[r2SCAN+rVV10] Mo(CO)6 adsorbed on Si(100)-(2×1) with one NH2 and one H per dimer, all NH2 on the same side of the row, adsorbed as the whole molecule, 0.85 per square nanometre: shortest non-bonded adsorbate O to surface Si distance = 3.03 angstrom